monoclinic Ag4 Cd1 Cu1 (C2/m, no. 12); PET-MAD-S 1.6 (machine-learned potential); E<sub>f</sub> 0.05 eV atom⁻¹
trigonal Ca2 Cl2 Te1 (P-3m1, no. 164); WC; E<sub>f</sub> -2.12 eV atom⁻¹
tetragonal La1 Na1 O1 Se1 (P4/nmm, no. 129); optB88-vdW; E<sub>f</sub> -2.58 eV atom⁻¹
orthorhombic La1 Ni2 Ti1 (Amm2, no. 38); MACE-MPA-0 (machine-learned potential) (remark: doubtful: it relaxed to a cell whose proportions differ from the given one's by over 8%); E<sub>f</sub> -0.18 eV atom⁻¹
Ge3Si5C8 (P3m1); r2SCAN; E<sub>f</sub> -0.09 eV atom⁻¹
tetragonal Al4 Li3 Si1 Sr2 (P-4m2, no. 115); mBEEF (remark: doubtful: it includes the strain energy of another functional's geometry); E<sub>f</sub> -0.17 eV atom⁻¹
Au2CuPSe4 (I-4); HSE06; E<sub>f</sub> -0.07 eV atom⁻¹
orthorhombic Ge2 Zr1 (Fddd, no. 70); r2SCAN; E<sub>f</sub> -0.54 eV atom⁻¹